First-principles data

Ga₂Al₂Se₄TeS (P1) / PET-OMat-S+D3(BJ) (machine-learned potential) / bulk modulus: 28 GPa